Simulation summary

r2SCAN predicts that Zr8ZnCdGa2 (space group P422) has a volumetric mass density of 6.966 g/cc, a mean nearest-neighbor separation of 2.796 Å, an a-axis lattice constant of 6.896 Å, a cell parameter along the c axis of 5.248 Å, a mean Zn–neighbor distance (2 nearest neighbors) of 2.624 Å and a mean Cd–neighbor distance (2 nearest neighbors) of 2.624 Å.

r2SCAN gives Rb4HCl3 (space group Pm-3m) a volumetric mass density of 2.667 g/cc, a mean nearest-neighbor separation of 3.270 Å, an a-axis lattice constant of 6.540 Å, a mean Cl–neighbor distance (6 nearest neighbors) of 3.270 Å and a mean H–neighbor distance (6 nearest neighbors) of 3.270 Å.

r2SCAN gives Mo2Al2C (space group P6_3/mmc) a volumetric mass density of 5.910 g/cc, a mean nearest-neighbor separation of 2.309 Å, an a-axis lattice constant of 3.005 Å, a cell parameter along the c axis of 18.54 Å and an Al-site bond length averaged over the 10 nearest neighbours of 2.885 Å.

r2SCAN+D3(BJ) predicts that ScBiSe2Cl2 (space group Cm) has a volumetric mass density of 4.809 g/cc, a mean nearest-neighbor separation of 2.617 Å, an a-axis lattice constant of 25.29 Å, a b-axis length of 3.891 Å, a cell parameter along the c axis of 7.051 Å and a β (conventional cell) of 106.1 deg.

r2SCAN gives RuPtGa2 (space group P4/mmm) a volumetric mass density of 12.88 g/cc, a mean nearest-neighbor separation of 2.635 Å, an a-axis lattice constant of 4.202 Å, a cell parameter along the c axis of 3.180 Å and a Pt-site bond length averaged over the 8 nearest neighbours of 2.635 Å.

r2SCAN+D3(BJ) gives 2H-VTe2 a volumetric mass density of 6.539 g/cc, a mean nearest-neighbor separation of 2.705 Å, an a-axis lattice constant of 3.602 Å, a cell parameter along the c axis of 13.84 Å and a Te-site bond length averaged over the 3 nearest neighbours of 2.705 Å.

r2SCAN predicts that Sc2Se3 (space group Immm) has a volumetric mass density of 4.428 g/cc, a mean nearest-neighbor separation of 2.688 Å, an a-axis lattice constant of 3.827 Å, a b-axis length of 5.389 Å, a cell parameter along the c axis of 11.88 Å and a minimum distance from Sc to any other atom of 2.683 Å. Measurements on Sc2Se3 (Sc2S3 type, orthorhombic, Fddd) find a density of 4.55 g/cm³ (298 K).

PBEsol gives InAl2N3 (space group I-4m2) a volumetric mass density of 4.872 g/cc, a mean nearest-neighbor separation of 1.947 Å, an a-axis lattice constant of 3.233 Å, a cell parameter along the c axis of 13.74 Å and an Al-site bond length averaged over the 4 nearest neighbours of 1.914 Å.

rVV10 predicts that Zr3STe3Se2 (space group P1) has a volumetric mass density of 5.436 g/cc, a mean nearest-neighbor separation of 2.725 Å, an a-axis lattice constant of 6.752 Å, a b-axis length of 6.754 Å, a cell parameter along the c axis of 7.545 Å and a Zr-site bond length averaged over the 6 nearest neighbours of 2.810 Å.

PBEsol predicts that Mn3AuN (space group P-4m2) has a volumetric mass density of 10.73 g/cc, a mean nearest-neighbor separation of 2.079 Å, an a-axis lattice constant of 3.912 Å, a cell parameter along the c axis of 3.798 Å and an Au-site bond length averaged over the 12 nearest neighbours of 2.740 Å.

r2SCAN predicts that Cu3TaSe2Te2 (space group Cmm2) has a volumetric mass density of 6.614 g/cc, a mean nearest-neighbor separation of 2.484 Å, an a-axis lattice constant of 8.141 Å, a b-axis length of 8.349 Å, a cell parameter along the c axis of 5.797 Å and a Cu-site bond length averaged over the 4 nearest neighbours of 2.530 Å.

r2SCAN predicts that Ge3Sn6C (space group R3m) has a volumetric mass density of 5.692 g/cc, a mean nearest-neighbor separation of 2.505 Å, an a-axis lattice constant of 4.247 Å, a cell parameter along the c axis of 52.78 Å and an average distance from the Sn site to the atoms in its nearest-neighbour shell of 2.649 Å.

r2SCAN gives HfZnGa2 (space group P4/mmm) a volumetric mass density of 9.841 g/cc, a mean nearest-neighbor separation of 2.830 Å, an a-axis lattice constant of 4.040 Å, a cell parameter along the c axis of 3.963 Å and a Hf-site bond length averaged over the 12 nearest neighbours of 2.839 Å.

PBEsol predicts that YGaN2 (space group P3m1) has a volumetric mass density of 5.303 g/cc, a mean nearest-neighbor separation of 2.019 Å, an a-axis lattice constant of 3.518 Å, a cell parameter along the c axis of 5.452 Å and a Ga-site bond length averaged over the 4 nearest neighbours of 2.049 Å.

r2SCAN gives ordered GaP0.25As0.25Sb0.5 (space group P3m1) a volumetric mass density of 5.197 g/cc, a mean nearest-neighbor separation of 2.493 Å, an a-axis lattice constant of 4.128 Å, a cell parameter along the c axis of 13.60 Å and a Ga-site bond length averaged over the 4 nearest neighbours of 2.538 Å.

HSE06 gives La3YO8 (space group Cm) a volumetric mass density of 5.945 g/cc, a mean nearest-neighbor separation of 2.035 Å, an a-axis lattice constant of 13.92 Å, a b-axis length of 4.033 Å, a cell parameter along the c axis of 6.731 Å and a β (conventional cell) of 110.5 deg.

HSE06 gives BaMg3O4 (space group Pm-3m) a volumetric mass density of 4.226 g/cc, a mean nearest-neighbor separation of 2.379 Å, an a-axis lattice constant of 4.759 Å, a mean Mg–neighbor distance (6 nearest neighbors) of 2.379 Å and a mean Ba–neighbor distance (6 nearest neighbors) of 2.379 Å.

r2SCAN predicts that Mg6ZnSi (space group Pm-3) has a volumetric mass density of 2.526 g/cc, a mean nearest-neighbor separation of 2.777 Å, an a-axis lattice constant of 5.399 Å and a Si-site bond length averaged over the 12 nearest neighbours of 3.019 Å.

r2SCAN gives Mg4CuAg2 (space group R-3m) a volumetric mass density of 4.705 g/cc, a mean nearest-neighbor separation of 2.746 Å, an a-axis lattice constant of 4.577 Å, a cell parameter along the c axis of 21.97 Å and a Cu-site bond length averaged over the 14 nearest neighbours of 2.961 Å.

r2SCAN predicts that Al5AsSb4 (space group I-4m2) has a volumetric mass density of 4.123 g/cc, a mean nearest-neighbor separation of 2.620 Å, an a-axis lattice constant of 4.302 Å, a cell parameter along the c axis of 30.34 Å and an Al-site bond length averaged over the 4 nearest neighbours of 2.633 Å.

r2SCAN predicts that TiRuSi (space group I4mm) has a volumetric mass density of 7.101 g/cc, a mean nearest-neighbor separation of 2.541 Å, an a-axis lattice constant of 2.963 Å, a cell parameter along the c axis of 9.434 Å and a Ti-site bond length averaged over the 14 nearest neighbours of 2.819 Å.

r2SCAN predicts that ordered Cd0.75Hg0.25Se0.5Te0.5 (space group P3m1) has a volumetric mass density of 6.160 g/cc, a mean nearest-neighbor separation of 2.721 Å, an a-axis lattice constant of 4.495 Å, a cell parameter along the c axis of 14.65 Å and a Hg-site bond length averaged over the 4 nearest neighbours of 2.812 Å.

PBEsol gives Ca3P2 (space group P-3m1) a volumetric mass density of 2.397 g/cc, a mean nearest-neighbor separation of 2.860 Å, an a-axis lattice constant of 4.700 Å, a cell parameter along the c axis of 6.596 Å and a P-site bond length averaged over the 8 nearest neighbours of 3.033 Å. In the lab, Ca3P2 (tetragonal) shows a density of 2.51 g/cm³ (288 K).

PBEsol predicts that Mg4Cu4Sn3Sb (space group P-43m) has a volumetric mass density of 5.918 g/cc, a mean nearest-neighbor separation of 2.662 Å, an a-axis lattice constant of 6.151 Å, a mean Sn–neighbor distance (4 nearest neighbors) of 2.665 Å and a mean Sb–neighbor distance (4 nearest neighbors) of 2.660 Å.